Simulation summary

Calculations on Co3Al2Fe [P-3m1, no. 164] with r2SCAN+rVV10 (remark: doubtful: it includes the strain energy of another functional's geometry) yield an energy of formation of -0.44 eV per atom.

Calculations on Sr2PbSnO6 [C2/m, no. 12] with GGA-PBE yield an energy of formation of -1.96 eV per atom.

With PBE+D3(BJ), we obtain for BiSbTe3 [P2/m, no. 10] an energy of formation of -0.17 eV per atom.

With PW91, we obtain for Hf5Zr3Si8 [C2] (remark: doubtful: it includes the strain energy of another functional's geometry) an energy of formation of -0.84 eV per atom.

Calculations on Hf3TiS8 [P2/m, no. 10] with r2SCAN+D3(BJ) yield an energy of formation of -1.81 eV per atom.

Calculations on WC-type tantalum(IV) carbide [P-6m2, no. 187] with GGA-PBE (remark: doubtful: it includes the strain energy of another functional's geometry) yield an energy of formation of -0.22 eV per atom. Experiment gives TaC (Fm-3m) a formation enthalpy of -144.7 kJ/mol (298 K).

With GGA-PBEsol, we obtain for Cs3CuS [P6_3/mmc, no. 194] an energy of formation of -0.27 eV per atom.

With PET-OMAD-S (machine-learned potential), we obtain for a 2D form of niobium(IV) selenide [P6_3/mmc, no. 194] (1 layer) (remark: doubtful: it includes the strain energy of another functional's geometry) an energy of formation of -0.86 eV per atom.

With GGA-PBEsol, we obtain for Ni2GeSi [P2_1/m, no. 11] an energy of formation of -0.46 eV per atom.

With LDA, we obtain for WSiC2 [P6_3mc, no. 186] an energy of formation of 0.30 eV per atom.

With GGA-PBE, we obtain for Y2Sc3N5 [I4/mmm, no. 139] (remark: doubtful: it includes the strain energy of another functional's geometry) an energy of formation of -1.78 eV per atom.

With PET-OMat-S+D3(BJ) (machine-learned potential), we obtain for MnBi2Se2Te2 [R-3m] an energy of formation of -0.27 eV per atom.